Computed values

[DFT (r2SCAN)] Ba2LaNbO6 (space group R-3): lattice constant a = 6.157 Å, lattice constant c = 14.78 Å
[DFT (r2SCAN)] Sb4Te3 (space group R-3m, #166), point defect Hf(Sb) (6-fold site), 1 out of 16: lattice constant a = 4.307 Å, mean distance from the doped site to its 6 nearest neighbours = 2.916 Å, change in volume per atom = 0.438 %
[optB88-vdW] Pt2SnSe6 (space group P-31m, #162), two-dimensional crystal, 1-layer: cleavage energy = 0.34 J/m2
[DFT-PBEsol] NbCs3O8 (space group I-42m, #121), point defect Vac(O)[0] (site 1 of 2), relative to the pure elements, supercell of 24 atoms: defect formation energy = 0.06 eV